First-principles data

Formula  Space group  System  Theory  Remark  Result  experiment
Pt1 S1 Te1  No. 6  -  r2SCAN+D3(BJ)  -  average DOS within approximately ±0.4 eV of the Fermi level 0.295 states/eV per atom  -
Cu2 Fe1 Pt1  No. 119  (100) face, 7.4 Å film  HSE06  -  WF 4.41 eV  -
Cu3 Ir1 Ni1 Ta1  No. 160  -  WC  doubtful: it includes the strain energy of another functional's geometry  E_mix (ref. TaIrCu4 and TaIrNi4, both F-43m) 16.68 meV atom⁻¹  -
Fe1 In1 O6 Zn3  No. 160  neutral V_O (site 5 of 6), 33-atom cell, from the pure elements  PBEsol  not the ground state  defect formation energy 4.16 eV  -
ordered ZrPtGa0.5Al0.5  No. 187  Hg_Ga, 1 in 6  r2SCAN  -  average DOS within approximately ±0.4 eV of the Fermi level 0.609 states/eV per atom  -
ordered Mg0.5Zn0.5S  No. 122  neutral Mg_Zn, 32-atom cell  LDA  -  calculated largest energy gap near the Fermi level 2.805 eV; calculated HOMO-LUMO gap 2.805 eV  -
Ag3 Au2  -  (0001)-oriented film, about 12 Å thick ({111} on the underlying cubic axes), with Cu for the outermost Ag  TASK  doubtful  WF 4.16 eV  -
molybdenum hemicarbide  No. 162  Hf_Mo, 1 in 18  r2SCAN  doubtful  energy of substitution -1.40 eV  -
Ca2 O4 V1  No. 55  (010) face, 4.6 Å film  LDA+U  -  magnetic moment per atom 0.14 μB per atom  -
ordered Sn0.25Si0.75  No. 59  (100) face, 12.1 Å film, hydrogen-capped  HSE06  -  nucleus-to-nucleus film thickness excluding hydrogen atoms 10.22 angstrom; shortest distance between non-H atoms 2.340 angstrom  -
ilmenite-type nickel titanium trioxide  -  -  N12-SX  -  onset of the high-absorption region (α ≥ 10/μm) 4.009 eV; R(589 nm) 16.65 %; refractive index at 589 nm 2.379; Im(ñ) at 589 nm 0.000; refractive index at 193 nm 2.334; Im(ñ) at 193 nm 0.952  -
Pd6 W1 Zn1  No. 123  -  OFR2  -  average DOS within approximately ±0.4 eV of the Fermi level 0.472 states/eV per atom  -
rock-salt yttrium monoselenide  No. 225  neutral H_i, 32-atom cell  r2SCAN  -  average DOS within approximately ±0.4 eV of the Fermi level 0.487 states/eV per atom  -
CsPS3  Immm  neutral Cs vacancy, 40-atom cell, from the pure elements  r2SCAN  -  defect formation energy 4.61 eV  -
ordered Cd0.75Zn0.25S0.75Se0.25  No. 8  (010) face, 6.1 Å film  HSE06  -  IP 6.60 eV  -
H1 Te2 V1  No. 160  two-dimensional structure, 3 layers  r2SCAN+D3(BJ)  -  calculated energy gap 0.92 eV  -
Ag1 Cl6 Li1 Pb2  No. 146  neutral Ag_Pb (site 1 of 2), 40-atom cell, from the pure elements  r2SCAN  -  defect formation energy 2.95 eV  -
C1 O1 Ti2  No. 123  -  LAK  -  volume 10.2 Å³ per atom  -
VO2  I4/m  (101) surface, 8.1 Å film  LDA  -  WF 5.64 eV  VO2 (P21/c): work function = 4.81 eV
Ca3MnGa3Ge2  -  (10-10) film, about 12 Å thick (on the ordered crystal's own axes), with Mg for the outermost Ca  HSE06  -  WF 4.02 eV  -
Al1 Mo1 N2  No. 156  -  LDA  -  average DOS within approximately ±0.4 eV of the Fermi level 0.601 states/eV per atom  -
Cu1 Ge3 Sr1  No. 42  -  PBEsol  -  incompressibility 73 GPa  -
BaSrMg4  F-43m  neutral Ba vacancy, 24-atom cell  r2SCAN  -  average DOS within approximately ±0.4 eV of the Fermi level 0.790 states/eV per atom  -
C1 Mo3 P1  No. 63  -  r2SCAN+D3(BJ)-ATM  -  volume 12.7 Å³ per atom  -